Computed values

Formula	Method	Remark	Shortest Zr–Zr interatomic distance [Å]
the Σ7 (0001) twist grain boundary in hcp Zr	DFT-r2SCAN	may include another fault beside the boundary	2.85